Simulation summary

[r2SCAN ΔSCF] low quartz (SiO2), N–C defect pair (N_O–C_O), charge +1, atom: N with 1 C at 1.33 Å and 2 Si at 1.84 to 1.89 Å, part of the defect (remark: such values missed their lab check): ΔE_B(N 1s) relative to N_O (q = -1) = 6.95 eV, initial-state N 1s binding-energy shift with respect to the N_O defect with charge -1 = 7.34 eV, final-state relaxation contribution to the N 1s BE shift (reference: N on the O sublattice at charge -1) = -0.39 eV
[PBEsol ΔSCF on r2SCAN+rVV10 geometries] amorphous HfO2 with 6.7 OH groups/nm², N atom (bonded to 2 C and Hf; accepting an H bond from O) of intact adsorbed Hf(NMe2)4, θ = 0.84 nm⁻² (remark: not checked against measurements; one small patch, and a learned potential made the glass; at best metastable, as a reacted form is lower; a bond of the surface opens): N 1s XPS chemical shift vs. N bonded to 2 C and one Hf in gaseous tetrakis(dimethylamido)hafnium = -0.31 eV
[r2SCAN ΔSCF on r2SCAN+rVV10 geometries] (0001)-oriented β-Si3N4 with surface concentrations of 6.0 × 10¹⁴ NH2/cm² and 6.0 × 10¹⁴ NH/cm², N atom (in H4HfN2; bonded to 2 H and Hf; one of 2 alike) of the adsorbed product of the step N-H* + N-Hf(NH2)3* → (N)2Hf(NH2)2* + NH3 (earlier: HfCl4 binds at N-H and loses Cl as HCl, then NH3 replaces the grafted group's Cl with NH2, releasing HCl (three times)), θ = 0.67 nm⁻² (remark: not checked against measurements; the product may have lower forms): ΔBE(N 1s) vs. gas-phase NH3 (reference N bonded to 3 H) = -4.13 eV, N 1s binding-energy shift excluding final-state relaxation, relative to N coordinated to 3 H in gaseous NH3 = -1.52 eV, screening contribution to the N 1s binding energy shift with respect to N bound to 3 H atoms in gaseous NH3 = -2.61 eV
[r2SCAN ΔSCF] wurtzite GaN in P6_3mc, #186, Zr at the Ga position (Zr_Ga), charge +1, atom: N with 3 Ga at 1.97 Å and 1 Zr at 2.06 Å, 2.1 Å from the defect (remark: such values missed their lab check): N 1s binding energy shift with respect to the pristine bulk = 0.38 eV, initial-state contribution to the N 1s core-level shift relative to the perfect crystal = 0.40 eV, final-state term of the N 1s CLS (referenced to the defect-free bulk) = -0.02 eV
[PBEsol ΔSCF on HSE06 geometries] SiO2/Si3N4 stack (structure 2), N atom (bonded to 3 Si at 1.62 to 1.75 Å; 1.6 Å from the defect's centre; 6.2 Å into the amorphous Si3N4 from the interface) at a Si dangling bond (backed by three N) (charge +1; 6.4 Å into the amorphous Si3N4 from the interface) in a stack (remark: atoms' shifts narrowly missed their lab check; one small model of the interface): ΔBE(N 1s) vs. the interior mean of defect-free amorphous Si3N4 = 0.89 eV, N 1s core-level shift in the initial-state approximation, relative to the average for atoms inside the amorphous Si3N4 in the absence of the defect = 0.76 eV, N 1s final-state shift, referenced to the mean peak position in the interior of the pristine amorphous Si3N4 = 0.13 eV
[HSE06 ΔSCF on r2SCAN+rVV10 geometries] bare α-Al2O3(0001), N atom (bonded to 2 C and Si, and to Al of the surface) of intact adsorbed SiH3(NiPr2), coverage 0.73 per nm² (remark: not checked against measurements; at best metastable, as a reacted form is lower): N 1s BE shift from the gas-phase SiH3(NiPr2) value for N with bonds to 2 C and Si = 1.02 eV
[RPBE ΔSCF on r2SCAN+rVV10 geometries] Ru(0001)-(2×2) with 0.25 ML of O in hcp sites, N atom (bonded to 2 C and Ta; one of 5 alike) of intact adsorbed Ta(NMe2)5, θ = 0.99 nm⁻² (remark: not checked against measurements; the hole is probably overscreened in this small cell): core-level N 1s binding-energy shift (relative to N bonded to 2 C and Ta in gaseous Ta(NMe2)5, 1.44, 1.45 and 2.03 Å from its heavy neighbours, after adding the adsorbate-free surface's work function) = 0.21 eV
[PBEsol ΔSCF on r2SCAN geometries] diamond cubic Si, N–N defect pair (N_Si–N_Si), charge 0, atom: N with 3 Si at 1.83 Å, part of the defect (remark: such values missed their lab check; one k-point can split like atoms by about 0.3 eV): ΔE_B(N 1s) relative to N_Si (q = -1) = 0.57 eV